DFT results

Q: What does PBEsol give for Ga2NP [P-4m2]?
A: The lowest optical phonon at the zone centre (negative if imaginary) is 84.17 cm⁻¹.

Task: estimate the HSE06 result for hexagonal titanium gallium boride (TiGaB) [P-6m2] ((0001) plane strained biaxially by -0.5%).
Answer: lowest optical phonon at the zone centre (negative if imaginary) -90.93 cm⁻¹

Task: estimate the LDA result for monoclinic GaGeTe [C2/m] (remark: doubtful: differences from other cells or methods may come from unequal k-meshes, smearings or other settings).
Answer: lowest optical phonon at the zone centre (negative if imaginary) 40.17 cm⁻¹

Task: estimate the EAM (force field) result for rhombohedral intermetallic Ti3Mg2 [R-3m] ((0001) plane strained biaxially by -1.6%).
Answer: lowest optical phonon at the zone centre (negative if imaginary) 169.2 cm⁻¹

Q: What does rVV10 give for monoclinic Hf2S3Se [Pm] ((100) biaxial strain, ε_∥ = -2.25%, ε_⊥ = 0)?
A: The lowest optical phonon at the zone centre (negative if imaginary) is 57.04 cm⁻¹.

Task: estimate the CHGNet 0.3.0 (machine-learned potential) result for rhombohedral Ga5N3As2 [R3m] ((10-10) plane strained biaxially by +2%).
Answer: lowest optical phonon at the zone centre (negative if imaginary) 27.20 cm⁻¹

Q: What does r²SCAN give for AgSnF6 [P-1] (+3% biaxial strain in the (001) plane, other dimensions held)?
A: The lowest optical phonon at the zone centre (negative if imaginary) is 71.18 cm⁻¹.

Q: What does r²SCAN give for KRb3Pd2H4 [Amm2] (-1.6% uniaxial strain along [010])?
A: The lowest optical phonon at the zone centre (negative if imaginary) is 38.94 cm⁻¹.

Q: What does BEEF-vdW give for 2H-NbS2 ((0001) plane strained biaxially by -2.4%)?
A: The lowest optical phonon at the zone centre (negative if imaginary) is 15.26 cm⁻¹.

Q: What does PBEsol give for SrPdZn2 [R3m]?
A: The lowest optical phonon at the zone centre (negative if imaginary) is 68.33 cm⁻¹, the resistivity from phonons at 300 K (in the basal plane) is 12.73 μΩ cm, the resistivity from phonons at 300 K (along c) is 43.26 μΩ cm, the electron-phonon coupling constant λ is 0.465 and the electrons' mean free path at 300 K is 7.676 nm.

Task: estimate the N12 result for tetragonal yttrium titanium indium carbide (YTi2InC) [P4/mmm].
Answer: lowest optical phonon at the zone centre (negative if imaginary) 90.51 cm⁻¹

Q: What does SevenNet-l3i5 (machine-learned potential) give for stannite Cu2CdSnSe4?
A: The lowest optical phonon at the zone centre (negative if imaginary) is 45.33 cm⁻¹.

Task: estimate the PBEsol result for monoclinic intermetallic NbRh [P2/m] (under 9 GPa).
Answer: lowest optical phonon at the zone centre (negative if imaginary) 90.15 cm⁻¹

Q: What does PET-MAD-S 1.6+D3(BJ) (machine-learned potential) give for wurtzite InAs (+1.6% uniaxial deformation along [0001])?
A: The lowest optical phonon at the zone centre (negative if imaginary) is 49.01 cm⁻¹.

Q: What does HSE06 give for orthorhombic aluminum niobium oxide (Al3NbO7) [Cmcm]?
A: The lowest optical phonon at the zone centre (negative if imaginary) is -183.3 cm⁻¹.

Task: estimate the r²SCAN result for LaCuAl2Ga [I4mm] (+3% biaxial strain in the (001) plane).
Answer: lowest optical phonon at the zone centre (negative if imaginary) 97.99 cm⁻¹